Computed values

MACE-MPA-0 (machine-learned potential) predicts that MgZnSc4Se8 in F-43m (+1% biaxial strain in the (001) plane, other dimensions held) has an elastic strain energy of 1.872 meV per atom and a direction-averaged in-plane stress σ<sub>ip</sub> (positive for tension) of 1.184 GPa.
PET-OMat-S (machine-learned potential) predicts that MgCdSe<sub>2</sub> in Amm2, orthorhombic (+1% biaxial strain in the (100) plane, other dimensions held) has an elastic strain energy of 0.848 meV per atom and a direction-averaged in-plane stress σ<sub>ip</sub> (positive for tension) of 0.440 GPa.
Stillinger-Weber (force field) predicts that CdHgZn2S4 in I-42m (-2% uniaxial strain along [001]) has an elastic strain energy of 1.907 meV per atom and a uniaxial tensile stress (negative in compression) of -1.355 GPa.
MACE-MPA-0 (machine-learned potential) predicts that LaF3 in P63/mmc (+2% uniaxial strain along [0001], other dimensions held) has an elastic strain energy of 3.872 meV per atom and a uniaxial tensile stress (negative in compression) of 4.271 GPa.
Stillinger-Weber (force field) gives wurtzite zinc selenide in P6<sub>3</sub>mc, hexagonal (+3% uniaxial strain along [11-20]) an elastic strain energy of 5.161 meV per atom and a uniaxial tensile stress (negative in compression) of 2.556 GPa.
SevenNet-l3i5 (machine-learned potential) predicts that Sc<sub>4</sub>P<sub>2</sub>SbAsO<sub>16</sub> in Immm, orthorhombic (-1.2% uniaxial strain along [010]) has an elastic strain energy of 1.689 meV per atom and a uniaxial tensile stress (negative in compression) of -4.314 GPa.
PET-OMat-S (machine-learned potential) gives W in Im-3m (-0.75% uniaxial strain along [111]) an elastic strain energy of 1.012 meV per atom and a uniaxial tensile stress (negative in compression) of -2.746 GPa.
CHGNet 0.3.0 (machine-learned potential) gives KLaZrSnO<sub>6</sub> in I-4, tetragonal (-1% biaxial strain in the (110) plane) an elastic strain energy of 2.438 meV per atom and a direction-averaged in-plane stress σ<sub>ip</sub> (positive for tension) of -2.820 GPa.
EAM (force field) gives ZrTiCo<sub>2</sub> in Fm-3m, cubic (-0.8% biaxial strain in the (111) plane) an elastic strain energy of 1.621 meV per atom and a direction-averaged in-plane stress σ<sub>ip</sub> (positive for tension) of -2.175 GPa.
SOGGA11 predicts that tetragonal calcium titanate in I4/mcm, tetragonal (+1.5% uniaxial strain along [110], other dimensions held) has an elastic strain energy of 1.638 meV per atom and a uniaxial tensile stress (negative in compression) of 3.912 GPa.
r²SCAN+rVV10 predicts that tin(II) telluride in Pnma, orthorhombic (+1% uniaxial strain along [010]) has an elastic strain energy of 0.355 meV per atom and a uniaxial tensile stress (negative in compression) of 0.355 GPa.
PET-MAD-S 1.6 (machine-learned potential) gives Zr<sub>3</sub>Bi<sub>2</sub>Sb in Cmcm, orthorhombic (-1.5% uniaxial strain along [010]) an elastic strain energy of 2.116 meV per atom and a uniaxial tensile stress (negative in compression) of -1.841 GPa.
r²SCAN predicts that Magnéli phase W<sub>10</sub>O<sub>29</sub> (+3.6% shear strain between [001] and [010]) (remark: doubtful: the cells may differ in a second way, such as a distortion that only some of them made, so their differences needn't come from the stated change) has an elastic strain energy of 2.643 meV per atom.
GGA-PBEsol predicts that NaBeAs in P6<sub>3</sub>/mmc, hexagonal (-2% biaxial strain in the (10-10) plane) has an elastic strain energy of 5.974 meV per atom and a direction-averaged in-plane stress σ<sub>ip</sub> (positive for tension) of -2.402 GPa.
PET-OMAD-S (machine-learned potential) predicts that La<sub>2</sub>Pt<sub>8</sub>NiPd in P6/mmm, hexagonal (+2% biaxial strain in the (10-10) plane, other dimensions held) has an elastic strain energy of 16.70 meV per atom and a direction-averaged in-plane stress σ<sub>ip</sub> (positive for tension) of 7.106 GPa.
TM predicts that quicklime (+2.4% uniaxial strain along [110]) has an elastic strain energy of 4.488 meV per atom and a uniaxial tensile stress (negative in compression) of 4.552 GPa.